Computed values

Crystal  Space group  System  Functional  Remark  Result
MoZrS₄  Pmmn  two-dimensional crystal, 1 layer  DFT-LDA  doubtful: it includes the strain energy of another functional's geometry  energy of formation -1.16 eV per atom
Ga₄YLi  P6̄m2  (112̄0) facet, 6.5 Å film  GGA-PBE  -  density of states within about 0.2 eV of the Fermi level 0.624 states/eV per atom
NbSiAs  P4/nmm  (100) facet, 5.2 Å film  DFT-LDA  -  density of states within about 0.2 eV of the Fermi level 0.835 states/eV per atom
Ta2WPtSiGe3  Pm  -  GGA-PBE  -  density 12.63 g/cm³; mean distance to the nearest neighbour 2.545 Å; lattice constant a 4.827 Å; lattice constant b 4.417 Å; lattice constant c 6.170 Å; β of the conventional cell 99.48 °
MgGeN₂  R3̄m  S_N, 1 in 14  DFT-LDA  doubtful: it includes the strain energy of another functional's geometry  substitution energy 3.12 eV
Al₃Ga₂In₃N₈  P3m1  neutral V_N (next to 1 Ga and 3 In), 48-atom cell, from the pure elements  PET-OMat-S (machine-learned potential)  -  defect formation energy 0.72 eV
Ni₂Fe₃  Fmmm  (010) facet, 7.5 Å film  GGA-PBEsol  -  net moment 1.82 μB per atom
SnZr₃Ba₄O₁₂  P4/mmm  neutral V_Zr (site 1 of 2), 40-atom cell  r²SCAN  -  net spin moment of the cell 4 μB; largest spin moment on one atom 0.509 μB
BiSbTe₃  P2/m  -  PBEsol+D3(BJ)  doubtful: the gap is so narrow that the bands may be crossed or inverted  calculated band gap 0.02 eV
ordered In₀.₅Ga₀.₅Sb  Pmn2₁  (100) facet, 8.9 Å film  r2SCAN+D3(BJ)-ATM  -  surface energy 0.56 J/m²
ZrWN2  P-6  Ti substituting for Zr (6-fold site), 16.7% Ti  DFT-LDA  -  density of states within about 0.4 eV of the Fermi level 0.167 states/eV per atom
Cu3AgO2  R-3m  -  GGA-PBEsol  -  volume 13.8 Å³ per atom